formula  symmetry  case  method  configurational energy relative to the ordered Ima2 structure containing 71% unlike pairs [meV/atom]
S1 Se1 Sn1  Ima2  ordered, space group Ima2, 57% unlike pairs  rVV10  -2.486